N substituting for O at the (100) twin boundary in monoclinic HfO2, substituting on the most open O site, charge -1, one solute atom per 1.10 nm² by DFT-r2SCAN (remark: not checked against measurements; no finite-size charge correction) => E_seg relative to a substitutional site in bulk HfO2 (negative if bound) 0.52 eV